1. Pb$_2$CdS$_2$Se (Cm, No. 8), biaxial ε$_∥$ = +1%, (001) plane: DFT-r2SCAN static dielectric constant 38
2. Y$_3$GaN (Pm-3m, No. 221), uniaxial ε_[001] = +1.6%, ε$_⊥$ = 0: DFT-PBEsol resistivity times mean free path, ρλ (along c) 22.02 10⁻¹⁶ Ω m², energy relative to the unstrained cell 3.291 meV/atom, uniaxial stress, positive in tension 3.088 GPa
3. sodium oxide (Na$_2$O) (Pnma, No. 62): DFT-HSE06 computed band gap 3.5 eV
4. ZnInAlS$_4$ (I-4, No. 82): DFT-HSE06 computed smallest direct gap 3.303 eV, shear modulus (Hill average) 24.22 GPa, Young's modulus (Hill average) 61.00 GPa, elastic constant C11 60.88 GPa, elastic constant C12 29.15 GPa, elastic constant C13 34.62 GPa
5. Ti$_3$MoRh$_2$ (P4/mmm, No. 123), in the Ti$_3$MoCu$_2$ lattice: DFT (LDA) computed band gap 0.0 eV
6. Li$_2$Ag$_2$TiS$_4$ (I-42m, No. 121): rev-vdW-DF2 volume 21 Å³/atom
7. TiPtHg (P4/nmm, No. 129): HSE12s computed band gap 0.0 eV
8. Ag2ZnGeS2Te2 (No. 42): DFT-PBEsol volume 25 Å³/atom